Calculated properties

bare anatase TiO2(101), C atom (in C6H18HfN3; bonded to 3 H and N; one of 6 alike) of the adsorbed product of the step Hf(NMe2)4 → Hf(NMe2)3* + NMe2*, coverage 0.86 per nm²
functional: PBEsol ΔSCF on r²SCAN+rVV10 geometries
remark: not checked against measurements; the product may have lower forms
core-level shift of C 1s, referenced to C bonded to 3 H and N in isolated Hf(NMe2)4, mean of 8 such atoms: -0.22 eV